- Cu2Ga2Te3S (C2), (101) surface: r²SCAN γ_surf 0.39 J/m²
- (1 0 0) Cd2SbAs2I surface (C2/c): r²SCAN+rVV10 γ_surf 0.54 J/m²
- Th4SiBi3 (P2/c), (121) surface: r²SCAN+rVV10 γ_surf 0.87 J/m²
- (01-18) ScZr3N4 surface (R-3m): r²SCAN γ_surf 1.56 J/m²
- (10-10) Nb2MnFe3 surface (P63/mmc): r²SCAN γ_surf 2.68 J/m²
- (1 3 1) Mg2InSn3 surface (Cmmm): r²SCAN γ_surf 0.40 J/m²
- gadolinium vanadate (GdVO4) (I41/a), (1 1 4)-oriented surface: r²SCAN γ_surf 0.97 J/m²
- (10-10) alpha-silicon nitride surface: r²SCAN+rVV10 (remark: may be polar) γ_surf 3.06 J/m² [observed: Si3N4 (phase not stated): mean surface energy 1.8 J/m² (clean powder surface)]
- Sc3As2 (Pnma), (100) surface: r²SCAN γ_surf 1.11 J/m²
- ScTe5 (Cmcm), (010) surface: r²SCAN γ_surf 0.04 J/m²
- BaCa2RhO5 (Immm), (011) surface: r²SCAN γ_surf 1.01 J/m²
- (0 1 0) SrLaMnSbO6 surface (Pc): r²SCAN+U γ_surf 1.24 J/m²
- (1 3 0) Ca2HfO4 surface (Pbam): r²SCAN γ_surf 1.31 J/m²
- (1 1 0) Ag2HgSnTe2S2 surface (C2): r²SCAN γ_surf 0.27 J/m²
- TaMn3Ni12 (P4/mmm), (113) surface: r²SCAN γ_surf 2.39 J/m²
- Y2Ni3Ir (R-3m), (10-11) surface, no spin: GGA-PBEsol γ_surf 1.89 J/m²